First-principles data

With PET-OMat-S (machine-learned potential), we obtain for Ga5CuFeBa in C2/m a polycrystalline transverse sound velocity of 2.288 km s⁻¹ and an elastic-constant Debye temperature T_D of 282.0 K.

With PET-MAD-S 1.6 (machine-learned potential), we obtain for Hf4Bi3Sb5 in Fmm2 a polycrystalline transverse sound velocity of 1.786 km s⁻¹ and an elastic-constant Debye temperature T_D of 203.3 K.

With GGA-PBEsol, we obtain for Zn2CaRb2SeS3 in Cm a polycrystalline transverse sound velocity of 2.219 km s⁻¹ and an elastic-constant Debye temperature T_D of 251.0 K.

Calculations on AlV3Ti2 in Amm2 with GGA-PBEsol yield a polycrystalline transverse sound velocity of 3.061 km s⁻¹ and an elastic-constant Debye temperature T_D of 420.0 K.

Calculations on Pb5Sn3Cu4 in P-43m with PET-OMat-S (machine-learned potential) yield a polycrystalline transverse sound velocity of 1.339 km s⁻¹ and an elastic-constant Debye temperature T_D of 154.2 K.

Calculations on TaNb3Ir2Al6 in P3m1 with PET-OMat-S (machine-learned potential) yield a polycrystalline transverse sound velocity of 3.272 km s⁻¹ and an elastic-constant Debye temperature T_D of 432.2 K.

Calculations on InNi2Co2Sb in P-6m2 with GGA-PBEsol (remark: not the ground state) yield a polycrystalline transverse sound velocity of 2.216 km s⁻¹ and an elastic-constant Debye temperature T_D of 313.1 K.

Calculations on Pt3NiS4 in Fmmm with PET-OMat-S (machine-learned potential) yield a polycrystalline transverse sound velocity of 2.035 km s⁻¹ and an elastic-constant Debye temperature T_D of 259.4 K.